Simulation summary

1. thortveitite (Sc2Si2O7) (#12), copper dopant on a silicon site, 25% Cu doping: LAK M_tot per cell 3 μB, highest spin moment of any atom 1.132 μB
2. Mg2Cd4SeTe5 (#25), neutral magnesium vacancy (site 1 of 2), cell size N_atoms = 24: r2SCAN+rVV10 (remark: doubtful: the moment doesn't fit the electron count, so bands are partly filled on this k-mesh) M_tot per cell 1.752 μB, highest spin moment of any atom 0.240 μB